Simulation summary

When B20 PdAl is calculated with rev-vdW-DF2, the electronic DOS in a window of about ±0.4 eV centered on the Fermi energy is 0.273 states/eV per atom. When Cs2PdH4 (P42/mnm) is calculated with PBEsol, the Voigt–Reuss–Hill shear modulus is 5.16 GPa, the Hill-averaged Young's modulus is 13.68 GPa, the elastic constant C11 is 23.02 GPa, the elastic constant C12 is 10.30 GPa, the elastic constant C13 is 8.65 GPa and the elastic constant C33 is 18.23 GPa. We ran HSE06 on Sb at the Mg position (site 3 of 3) in ordered MgS0.25Te0.75 (Pmn21) (1 in 16) and found that its a-axis lattice constant is 8.996 Å, its b-axis lattice constant is 7.663 Å, its c is 7.242 Å, its average distance from the impurity site to the 4 nearest atoms is 3.027 Å and its relative change in volume per atom is 1.994 %. When the (010) surface plane of potassium tetrafluoromanganate(III) (P21/c) (11.5 Å film) is calculated with r2SCAN, the surface formation energy is 0.36 J/m². When the (100) surface plane of lead ferrotantalate (I4/m) (8.4 Å film) is calculated with PBEsol (remark: not the ground state), the net magnetic moment μ is 0.48 μ_B/atom. We ran r2SCAN on the (111) surface of L12 TiIr3 (Pm-3m) (11.1 Å film) and found that its surface formation energy is 2.73 J/m². When a (100) film of YMnSiN (about 7 Å thick (on the ordered crystal's own axes), with Co for the outermost Mn) is calculated with LDA, the work function Φ is 3.90 eV. When Ba2Pt3AuGa4 (P-4m2) is calculated with HSE06, the electronic DOS in a window of about ±0.4 eV centered on the Fermi energy is 0.465 states/eV per atom. When MgCdZn3Te5 (Cm) is calculated with PET-OMAD-S (machine-learned potential) (remark: without LO-TO splitting), the highest optical phonon frequency at Γ is 265 cm⁻¹. When GaVO4 (C2/m) is calculated with PBEsol (remark: doubtful), the electron band mass is 1.72 m0. When SrPt2CuGa (I-4m2) is calculated with HSE06 (remark: doubtful: it includes the strain energy of another functional's geometry), the enthalpy of formation is -0.68 eV per atom. When Ti at the Nb position (8-fold site) in sodium triniobate (Ibam) (1 in 6) is calculated with HSE06 (remark: doubtful: it includes the strain energy of another functional's geometry), the energy of substitution is 2.62 eV. We ran HSE06 on a neutral Ga vacancy (next to 4 Ga and 7 Ti) in Ti3CuGa3 (C2/m) (42-atom cell, from the pure elements) (remark: doubtful: it includes the strain energy of another functional's geometry) and found that its formation enthalpy is 2.52 eV. When Mn2Fe4MgZnN2 (I4/mmm) is calculated with PBEsol, the enthalpy of formation is -0.22 eV per atom. When Ta2IrNi8 (C2/m) is calculated with r2SCAN, the ρ is 12.86 g/cm3, the average nearest-neighbor distance ⟨d_NN⟩ is 2.495 Å and the avg. distance from Ir to its 12 NNs is 2.604 Å. We ran HSE06 on Pb at the Ta position in Ba2LaTaO6 (C2/m) (1 in 4) and found that its calculated max. energy gap near E_F is 3.517 eV, its calculated gap between the highest occupied and lowest unoccupied levels is 0.000 eV, its net spin magnetisation per cell is 1 Bohr magnetons and its maximum local spin moment is 0.172 Bohr magnetons. When a neutral N vacancy in Ca3GaN (Pm-3m) (35-atom cell, from the pure elements) is calculated with PET-MAD-S 1.6 (machine-learned potential), the formation enthalpy is 1.14 eV. When CaIn2TiO6 (R3) is calculated with HSE06, the calculated max. energy gap near E_F is 4.305 eV and the calculated gap between the highest occupied and lowest unoccupied levels is 4.305 eV. We ran HSE06 on AgCrTiS4 (I212121) and found that its calculated max. energy gap near E_F is 0.593 eV, its calculated gap between the highest occupied and lowest unoccupied levels is 0.593 eV and its maximum local spin moment is 2.917 Bohr magnetons. When the (010) surface of Y5HfP6 (C2/m) (5.9 Å film) is calculated with HSE06 (remark: doubtful: it includes the strain energy of another functional's geometry), the surface formation energy is 1.63 J/m². We ran vdW-DF-C09 on the (110) surface plane of BaAgInP2 (C2/m) (8.1 Å film) and found that its conduction band minimum below the vacuum level is 2.37 eV. When a neutral Ga vacancy (site 2 of 3) in Sc4InGa3N8 (P3m1) (48-atom cell) is calculated with HSE06 (remark: doubtful: the cells may differ in a second way, such as a distortion that only some of them made, so their differences needn't come from the stated change), the calculated max. energy gap near E_F is 0.909 eV and the calculated gap between the highest occupied and lowest unoccupied levels is 0.350 eV. When the (100) surface plane of barium aluminum sulfide (I422) (3.8 Å film) is calculated with PBEsol, the calculated VBM–CBM gap is 3.11 eV. As measured, bulk BaAl2S4 (cubic, Pa-3) has a band gap of 4.1 eV. When the (110) surface of NiCuTe (F-43m) (8.2 Å film) is calculated with HSE06 (remark: doubtful: it includes the strain energy of another functional's geometry), the surface formation energy is 0.72 J/m². When a neutral In vacancy (site 2 of 2) in ordered In0.625Ga0.375Te (I4/mmm) (32-atom cell, from the pure elements) is calculated with r2SCAN, the formation enthalpy is 0.66 eV. When the (11-20) surface plane of Cs2AgAuTe2 (P-6m2) (9.5 Å film) is calculated with PBEsol, the conduction band minimum below the vacuum level is 2.58 eV. We ran SevenNet-l3i5 (machine-learned potential) on Ag4Au4Sn (Imm2) and found that its volume per atom is 18.7 Å^3/atom. When K2HfH6 (P-62m) is calculated with PBEsol, the enthalpy of formation is -0.39 eV per atom. When Se at the B position in w-boron nitride (P63mc) (1 in 24) is calculated with r2SCAN+D4, the calculated max. energy gap near E_F is 1.666 eV and the calculated gap between the highest occupied and lowest unoccupied levels is 0.000 eV. When undoped BN (hexagonal, P63/mmc) is measured, the band gap is 5.8 eV (298 K). When La2IrGe3 (P6/mmm) is calculated with HSE12s, the electronic DOS in a window of about ±0.4 eV centered on the Fermi energy is 0.349 states/eV per atom. When Sb at the Pb position in NaPbIrH6 (F-43m) (1 in 4) is calculated with PBEsol, the calculated max. energy gap near E_F is 1.132 eV and the calculated gap between the highest occupied and lowest unoccupied levels is 0.000 eV. When BaAgBiS3 (P21/m) is calculated with PET-OMAD-S+D3(BJ) (machine-learned potential) (remark: without LO-TO splitting), the highest optical phonon frequency at Γ is 269 cm⁻¹.